Computed values

* AlTiLaGe2 [I-4m2]: HISS DOS near E_F (about ±0.4 eV) 0.435 states/eV per atom
* Sn2Pt4YCa [P-6m2], neutral Pt vacancy defect (next to 1 Ca, 4 Pt, 3 Sn and 3 Y), supercell of 32 atoms: DFT-LDA DOS near E_F (about ±0.4 eV) 0.503 states/eV per atom
* V3TaTe8 [P-6m2]: r2SCAN+rVV10 DOS near E_F (about ±0.4 eV) 0.433 states/eV per atom, DOS spin polarization near E_F 33.72 %, largest local magnetic moment (spin contribution) 1.371 μB
* Co2Ru3Mo2 [P3m1], W replacing Mo (site 2 of 4), doped with 25% tungsten: hybrid DFT (HSE06) DOS near E_F (about ±0.4 eV) 0.575 states/eV per atom, DOS spin polarization near E_F -4.60 %, M_tot per cell 9.053 μB, largest local magnetic moment (spin contribution) 2.292 μB
* Zr2WMoS8 [Pm], Ta substituting for Zr (site 2 of 2), 1 in 8: HSE06+D3(BJ) DOS near E_F (about ±0.4 eV) 0.319 states/eV per atom
* Co6CuAg [Pmm2]: DFT-LDA DOS near E_F (about ±0.4 eV) 1.190 states/eV per atom, DOS spin polarization near E_F -70.00 %, largest local magnetic moment (spin contribution) 1.688 μB
* CaAu2AgZn2 [P-3m1], Li substituting for Zn, 1 in 12: HISS DOS near E_F (about ±0.4 eV) 0.320 states/eV per atom
* Ni2Si3 [P6_3/mmc]: BLYP DOS near E_F (about ±0.4 eV) 0.273 states/eV per atom
* Co2Ir2NbTi [Amm2]: hybrid DFT (HSE06) DOS near E_F (about ±0.4 eV) 0.455 states/eV per atom
* ordered Sn0.5Ge3.5C [I-4m2], neutral Ge vacancy defect (site 2 of 4), supercell of 50 atoms: DFT-LDA DOS near E_F (about ±0.4 eV) 0.248 states/eV per atom
* Ga2Pt2YSr [C2/m]: r2SCAN+SOC DOS near E_F (about ±0.4 eV) 0.528 states/eV per atom
* MoTiGe4 [C2/m], Sc replacing Ti, 1 in every 6 substituted: hybrid DFT (HSE06) DOS near E_F (about ±0.4 eV) 0.294 states/eV per atom
* Cu3RuS4 [I-42m], neutral antisite Cu on the Ru sublattice, supercell of 32 atoms: DFT-LDA DOS near E_F (about ±0.4 eV) 0.577 states/eV per atom
* Ta2PtS4Se2 [C2/m]: r2SCAN+rVV10 DOS near E_F (about ±0.4 eV) 0.139 states/eV per atom
* Al8Ir2Ti [Immm], Pb replacing Al (next to 7 Al, 3 Ir and 1 Ti), doped with 4.17% lead: hybrid DFT (HSE06) (remark: doubtful: the average over energy may be far from the value at the Fermi level itself, and can even change the other way) DOS near E_F (about ±0.4 eV) 0.212 states/eV per atom
* HgNaCsF6 [P312]: DFT (PBEsol) DOS near E_F (about ±0.4 eV) 0.620 states/eV per atom